First-principles data

Calculations on the K + Os system (two neutral atoms in free space) (lowest state found, impact parameter b = 0, vs. Ecm) with scalar-relativistic r²SCAN (remark: not checked against measurements) yield a r_min at 300 eV of 0.843 Å, a r_min at 1000 eV of 0.613 Å and a r_min at 3000 eV of 0.4339 Å.

With PBEsol, we obtain for the band of the N-C stretch of CH2 bonded to C and N (mixed with the N-C stretch of CH3 bonded to N; skeletal bend at Si bonded to N and three Si; one mode per cell) at the reacting site after the step Si-H* + Hf(NEtMe)4 → Si-NEtMe* + HfH(NEtMe)3 on H-terminated Si(100)-(2×1) (one H per dimer atom) (1.2 nm² supercell) (remark: not checked against measurements; the product may have lower forms) an out-of-plane IR intensity per cell of 2.0 km/mol.

Calculations on a defect pair of N incorporated on the O sublattice and an O vacancy defect in sapphire (Al2O3) (charge 0, spin 1/2, about C1 symmetry, nucleus: N with 4 Al at 1.83 to 1.88 Å, part of the defect, 4.12 Å from the atom with the most spin) with PBEsol on HSE06 geometries yield a ¹⁴N isotropic hyperfine coupling constant of 11.1 MHz, an axial part b of the ¹⁴N hyperfine interaction (A∥ = a_iso + 2b) of 3.22 MHz, a ¹⁴N nuclear quadrupole coupling constant of 1.24 MHz and a net spin within the atom's Voronoi cell of 0.066 electrons.

Calculations on a vacancy on O's site in rutile GeO2 [P42/mnm] (charge +2, no free-carrier scattering, 1e20 defects/cm³, averaged over directions) with HSE06 (partly with r²SCAN force constants) + T-matrix and Boltzmann transport (remark: the same calculation in r2SCAN missed its lab check on dopants that give free carriers; the defect's scattering is probably a little low; a lower structure may have been missed; this charge state may not be the stable one) yield a lattice thermal conductivity reduction at 300 K of 21 % and an added lattice thermal resistivity Δ(1/κL) at 300 K of 5.1 m K/kW.

With LAK on r²SCAN geometries, we obtain for an O atom (bonded to 4 In; 2.82 Å from the defect) at an O vacancy holding one H (charge +1; as H on metal; the missing O was bonded to 2 In and 1 Ga; nearest metals Ga at 2.0 Å, In at 2.4 Å, In at 2.7 Å, In at 3.1 Å and In at 3.3 Å) in amorphous In-Ga-Zn-O (In:Ga:Zn = 10:1:1) (remark: such values missed their lab check; a learned potential made the glass) a NQCC C_Q for ¹⁷O of -2.58 MHz.

With r²SCAN on r²SCAN+rVV10 geometries, we obtain for lanthanum replacing hafnium paired with a vacancy of oxygen at the 180-degree domain wall on (100) in polar orthorhombic (Pca21) Hf0.5Zr0.5O2 (with the tetragonal pattern reversed and the polar layers in register, cations ordered in planes that alternate along c, charge +1, defect at (0, 0, 0) and (0.25, -0.25, -0.25) of the non-polar parent's cell, 3-fold O site, one defect per 51 Å² of wall, wall moving with oxygen crossing the cation plane) (remark: not checked against measurements) an energy barrier for moving the defect-free domain wall over the same wall area of 0.105 eV.

With scalar-relativistic Hartree-Fock, we obtain for the La + Pt system (two neutral atoms in free space) (zero of energy at infinitely separated atoms, lowest electronic state obtained) (remark: not checked against measurements; lacks spin-orbit coupling, which matters here) a pair potential V(r) at r = 2 Å of 0.421 eV and a pair potential V(r) at r = 2.2 Å of -1.353 eV.

With r²SCAN-D4//PBE0-D3(BJ), we obtain for the gas-phase reaction TeH(OEt) → Te + EtOH (remark: not checked against measurements; the products need a change of spin) a HTS − H_reactants at 298 K, single step of 144.8 kJ/mol.

With ωB97M(2)//PBE0-D3(BJ), we obtain for the gas-phase reaction Si(CH2SiMe3)Cl3 → SiCl3 + CH2SiMe3 a bond-breaking enthalpy at 298 K of 405.7 kJ/mol.

With r²SCAN, we obtain for mode I cleavage on (0001) in ZrB2 (zirconium boride) [No. 191] (isostructural with AlB2, split between atomic planes initially 1.78 Å apart, exposing Zr on one face and B on the opposite face) (remark: not checked against measurements; r2SCAN probably overstates the clean faces' magnetism) an ideal work of separation to form two surfaces relaxed with (1×1) periodicity of 8.01 J/m², a rigid decohesion energy (sum over both surfaces, no relaxation) of 8.25 J/m², a maximum traction under rigid separation of 48.3 GPa, a crack opening at the maximum of the traction–separation curve of 0.69 Å and an unrelaxed cleavage energy per broken bond of 0.75 eV.

Calculations on Ru on Ga's site in zinc-blende GaAs [F-43m] (charge +1, no free-carrier scattering, 1e20 defects/cm³) with HSE06 (partly with r²SCAN force constants) + T-matrix and Boltzmann transport (remark: the same calculation in r2SCAN missed its lab check on dopants that give free carriers; the defect's scattering is probably a little low; from a small supercell, whose images affect the defect strongly) yield a lattice thermal conductivity reduction at 300 K of 17 % and an added lattice thermal resistivity Δ(1/κL) at 300 K of 4.5 m K/kW.

With DLPNO-CCSD(T)/CBS//B3LYP-D4 plus ωB97M-V/SMD solvation, we obtain for HF-induced Si–C bond scission in Si(CH3)2(OH)–CH3 (low-k OSG cluster model) in water (3 additional explicit water molecules, 1 M etchant, dissociative pathway) (remark: this method missed its lab check; the change with temperature is unreliable) a log10 of the reaction rate per bond in 1/s from the Eyring equation at 80 °C with 1 M etchant of -13.4.

With r²SCAN ΔSCF on r²SCAN+rVV10 geometries, we obtain for a Cl atom (in ClGa; bonded to Ga) of reacted GaCl3 (split into ClGa (on Ru) and 2 × Cl (on Ru)) on Ru(0001) (clean surface) (adsorbed at a surface density of 0.99 × 10¹⁴ per cm²) (remark: its lab check passed, but had no case like this; other products may be lower; a charge-transfer final state, so the main line may lie higher) a BE(Cl 2p3/2) relative to the Fermi edge with single-line experimental calibration of 198.25 eV.

Calculations on WO2F2* dissociation to WO2F* + F* at the (110) surface of tungsten with optB88-vdW//rev-vdW-DF2 (remark: this method puts whole depositions too far uphill) yield a reaction energy for separately adsorbed reactants and products of -0.15 eV.

With r²SCAN, we obtain for Pb incorporated on the Zr sublattice in monoclinic ZrO2 (remark: this charge state isn't settled) a closest lead–oxygen distance, charge state +2 of 2.09 Å and a magnitude of the Pb displacement from its lattice site for defect charge +2 of 0.20 Å.

Calculations on IrTe2 [P-3m1] (r2SCAN structure) with r²SCAN + Boltzmann transport with a constant mean free path (remark: not checked against measurements; without dispersion, so weakly bound layers or chains may lie too far apart) yield an orbital MR (B ⊥ I, Bλ = 100 T nm, three-axis average) of 0.71 %, an orbital MR (B ⊥ I, Bλ = 1000 T nm, three-axis average) of 24 %, a longitudinal orbital MR ratio [ρ(B) − ρ(0)]/ρ(0) at Bℓ = 100 T nm, three-axis mean of 0.61 % and a longitudinal orbital MR ratio [ρ(B) − ρ(0)]/ρ(0) at Bℓ = 1000 T nm, three-axis mean of 27 %.

Calculations on a free-standing (111) slab of monoclinic (P21/c) Hf0.5Zr0.5O2 with 5 cation layers (hafnium planes alternating with zirconium planes, each surface carrying 4 NH in place of 4 O per 49 Å² cell) with r²SCAN+rVV10 (remark: not checked against measurements; sensitive to the arrangement of H) yield an average bond length in cation layer 1 from the surface with the higher vacuum level of 2.142 Å, an average bond length in cation layer 2 from the surface with the higher vacuum level of 2.136 Å, an average bond length in cation layer 3 from the surface with the higher vacuum level of 2.133 Å, an average bond length in cation layer 4 from the surface with the higher vacuum level of 2.135 Å and an average bond length in cation layer 5 from the surface with the higher vacuum level of 2.144 Å.

Calculations on the band of the O-H stretch of weakly hydrogen-bonded OH bonded to three Mg (one mode per cell) at the reacting site after the step O-H* + MoO2Cl2 → O-MoO2Cl* + HCl on hydroxylated MgO(111), with 13.1 bridging OH per nm² (0.9 nm² cell) with r²SCAN+rVV10 (remark: such values missed their lab check in r2SCAN+rVV10; the product may have lower forms; rough for a hydrogen-bonded group) yield a Morse-estimated fundamental ν01 of 3586 cm⁻¹.

With scalar-relativistic ωB97M-V, we obtain for the O + Sb system (two neutral atoms in free space) (lowest-energy electronic solution found, classical scattering integral over the repulsive part of the pair potential, energy as ECM) (remark: not checked against measurements) a momentum-transport cross section for collisions at 100 eV of 3.14 Å², a momentum-transport cross section for collisions at 300 eV of 1.84 Å², a momentum-transport cross section for collisions at 1000 eV of 0.903 Å² and a momentum-transport cross section for collisions at 3000 eV of 0.411 Å².

Calculations on gaseous RhF2⁺ (triplet, cation of: rhodium difluoride) with ωB97X-D3(BJ) yield a harmonic vibrational frequency of mode 1 of 4 (ascending order) of 188 cm⁻¹, a harmonic vibrational frequency of mode 2 of 4 (ascending order) of 188 cm⁻¹, a harmonic vibrational frequency of mode 3 of 4 (ascending order) of 784 cm⁻¹ and a harmonic vibrational frequency of mode 4 of 4 (ascending order) of 824 cm⁻¹.

With r²SCAN, we obtain for an O atom (bonded to 2 In and 2 Zn; 3.60 Å from the defect) at an O vacancy (charge 0; the missing O was bonded to 1 In, 1 Ga and 1 Zn; nearest metals Ga at 1.5 Å, In at 1.7 Å, Zn at 2.3 Å, In at 3.2 Å and Zn at 3.4 Å) in amorphous In-Ga-Zn-O (In:Ga:Zn = 4:2:3) (remark: such values missed their lab check; a learned potential made the glass) a NQCC C_Q for ¹⁷O of 2.50 MHz and a quadrupole asymmetry parameter η of 0.30.

Calculations on the band of the Si-O stretch of OH bonded to Si (mixed with the motion of the slab's own bonds; the lower in wavenumber of 2 such; one mode per cell) at the reacting site before the step O-H* + O-SiH3* → (O)2SiH2* + H2 (earlier: SiH3(NiPr2) binds at O-H and loses NiPr2 as HNiPr2) on a-SiO2 surface at a coverage of 4.1 OH/nm² (1.5 nm² supercell) with r²SCAN+rVV10 (remark: such values missed their lab check in r2SCAN+rVV10; one small patch, and a learned potential made the glass) yield a harmonic vibrational frequency of 935 cm⁻¹ and a harmonic frequency of the deuterated isotopologue (D replacing H) of 928 cm⁻¹.

Calculations on V_O + 2 Cl near the amorphous SiO2/amorphous InGaZnO4 interface, model 2 (0.5 angstroms inside the InGaZnO4 (amorphous) from interface 1) with r²SCAN (remark: one site in one model; shallow levels aren't counted; includes a wider rearrangement of the stack) yield a charge state stable throughout the band gap of amorphous InGaZnO4 of 0.00 e.

With r²SCAN+rVV10, we obtain for a substrate-free film of 6 cation layers cut parallel to (10-10) from a wurtzite-type ZnO crystal (P63mc) (2×1 cell, with 1 × (O replaced by 2 F) on each face per 34 Å² cell) (remark: not checked against measurements) a mean bond length of surface oxygen with 4 cation neighbours of 1.98 Å and an average Bader charge of 4-fold coordinated surface O of -1.25 e.